Calculations on the reaction IrCl(CO)3* + B* → Ir(CO)3* + BCl* on Ir(111) with rev-vdW-DF2 (remark: this method missed its lab check) yield an activation barrier with respect to the separately adsorbed reactants of 0.56 eV.
With RPBE//rev-vdW-DF2, we obtain for the reaction H2* + F* → HF* + H* on Mo(110) precovered with 8.0 O per nm² (surface cell area 1.12 nm²) an activation barrier with respect to the separately adsorbed reactants of 1.01 eV and an activation energy of the reverse reaction from the separately adsorbed products of 0.58 eV.
With optB88-vdW//rev-vdW-DF2, we obtain for the reaction RhCp(CO)2* + O* → Rh(cyclo[CCHCHCHCH])(CO)2* + OH* on Rh(111) precovered with 5.1 O per nm² (surface cell area 1.57 nm²) (remark: the same calculation in rev-vdW-DF2 missed its lab check on clean surfaces' barriers) an activation barrier with respect to the separately adsorbed reactants of 1.82 eV.
Calculations on the surface reaction of acac ligands with adsorbed N$_2$H$_4$ to adsorbed Hacac and NH$_2$NH on Ru(10$\bar{1}$1) (Hacac: acetylacetone (enol), acac: acetylacetonate) with optB88-vdW//rev-vdW-DF2 (remark: the same calculation in rev-vdW-DF2 missed its lab check; the barrier may be too low, as DFT didn't follow the whole path) yield an activation barrier with respect to the separately adsorbed reactants of 0.75 eV.